Simulation summary

| formula | case | functional | remark | result |
|---|---|---|---|---|
| WBr5 adsorbate on the silicon-terminated (112) face of tetragonal-phase WSi2 | - | RPBE//rev-vdW-DF2 | the same calculation in rev-vdW-DF2 missed its lab check | adsorption energy (negative values indicate binding) -1.75 eV; reaction energy of formation from solid tungsten, gaseous HBr and gaseous H2 -2.51 eV |
| splitting of surface-bound SiHN(C(CH3)(NCH3))(CH3) into surface-bound SiN(C(CH3)(NCH3))(CH3) and one H adatom on the CoSi2(111) slab terminated by silicon | - | RPBE//rev-vdW-DF2 | - | reaction barrier measured from the adsorbed reactant 1.04 eV |
| dissociation of Ta(NH3)I5* into Ta(NH2)I5* and H* on N-terminated ε-TaN(10-11) | - | harmonic transition-state theory on optB88-vdW//rev-vdW-DF2 | the same calculation in rev-vdW-DF2 missed its lab check on barriers; further bonds break past the saddle | log10 of the forward rate constant in s⁻¹ at 200 °C 11.0; log10 of the forward rate constant in s⁻¹ at 300 °C 11.3; log10 of the forward rate constant in s⁻¹ at 400 °C 11.6; base-10 logarithm of the per-site reverse rate constant in s⁻¹ at 300 °C and unit coverages 0.2 |
| substitutional P at a top-layer Al site of the Al-terminated NiAl(100) surface | - | BEEF-vdW on rescaled rev-vdW-DF2 geometries | the same calculation in rev-vdW-DF2 missed its lab check on pure metals; metastable, as the impurity lies lower away from the site; reference state: run without spin, though it may be magnetic | E_seg (vs. equivalent site 5.7 Å deep, negative when this site is preferred) -1.31 eV |
| otherwise clean adatom-reconstructed Si(111)-2×2 surface | reaction Cl* + H* → HCl(g) (recombinative desorption) at an adatom and the nearest rest atom (Ge-Cl and Ge-H), surface cell area 1.54 nm² | transition-state theory on HSE06-D3(BJ)//r2SCAN+rVV10 | r2SCAN+rVV10 missed its lab check on barriers; its electronic state is in doubt | log k (base 10, s⁻¹), 400 °C 0.0; log k (base 10, s⁻¹), 600 °C 3.1; log k (base 10, s⁻¹), 800 °C 5.0; log k (base 10, s⁻¹), 1000 °C 6.4 |
| gas-phase reaction cyclo[CH(SiI3)CHCHCHCH] → Cp + SiI3 | - | ωB97M-V//PBE0-D3(BJ) | not checked against measurements | heat of reaction, ΔH, at 298 K 285.9 kJ/mol |
| monoclinic ZrO2(-111) hydroxylated to 4.5 bridged OH groups/nm² | C atom (in C2H3O2; bonded to 2 O and C) of reacted acetic acid (split into C2H3O2 (on Zr) and H (on O)), adsorbate coverage of 0.75 per nm² | PBEsol ΔSCF on r2SCAN+rVV10 geometries | not checked against measurements; other products may be lower; less sure, as electrons probably drifted into a level that the hole pulls down | C 1s binding energy shift relative to C bonded to 2 O and C in gas-phase AcOH -1.84 eV |
| InGaZnO4 in the amorphous state | O atom (bonded to 1 In, 1 Ga and 1 Zn; 3.54 Å from the defect) at an O vacancy (charge 0; the missing O was bonded to 2 Ga and 1 Zn; nearest metals Ga at 1.4 Å, Ga at 1.5 Å, Zn at 2.8 Å, In at 2.9 Å and In at 3.4 Å) | LAK on r2SCAN geometries | such values missed their lab check; a learned potential made the glass; includes a lasting rearrangement of the glass | ¹⁷O quadrupole coupling C_Q (eQV_zz/h) 5.53 MHz |